Computed values

With r2SCAN+U, we obtain for Li2Cu2O(SO4)2 (space group P42/m) an average volume per atom of 11.7 Å^3/atom.